At the r2SCAN meta-GGA level, SnLaCa2O [No. 123] shows an absorption cross section per unit volume of a small sphere in water from 400 to 700 nm of 13 μm²/μm³ and an absorption cross section per unit volume of a small sphere in water from 700 to 1350 nm of 11 μm²/μm³.
At the r2SCAN meta-GGA level, Hf4C2BiS [No. 187] shows a perceptual lightness L* of 79, a CIELAB a* of -2, a yellowness (b*) of 8 and a CIELAB chroma C* of 8.
According to r2SCAN meta-GGA, SnGaAuZr [No. 47] has a formation energy per atom of -0.4 eV atom⁻¹.
According to r2SCAN meta-GGA, ordered Ta0.7Nb0.3 [No. 11] has an electron occupation of the 5d subshell per tantalum atom of 4.0, an EF-referenced center of mass of the occupied Ta 5d partial DOS of -1.69 eV, an electron occupation of the 4d subshell per niobium atom of 4.3 and an EF-referenced center of mass of the occupied Nb 4d partial DOS of -1.69 eV.
At the r2SCAN meta-GGA level, NpCe2K3N6 [No. 12] shows an average QTAIM charge of K of 0.77 e, an average QTAIM charge of Ce of 2.01 e, an average QTAIM charge of Np of 2.37 e and an average QTAIM charge of N of -1.45 e.
At the r2SCAN meta-GGA level, RhRu2NpB2 [No. 65] shows a reflectivity (450 nm) of 48 %, a reflectivity (550 nm) of 49 %, a reflectivity (633 nm) of 55 % and a reflectivity (650 nm) of 56 %.
At the r2SCAN+rVV10 level, Au2Cs3Br7 [No. 139] shows a formation energy per atom of -1.2 eV atom⁻¹.
At the r2SCAN meta-GGA level, Au3Pd4Ta [No. 12] shows a resistivity × MFP, worst axis of 20.5 ×10⁻¹⁶ Ω m².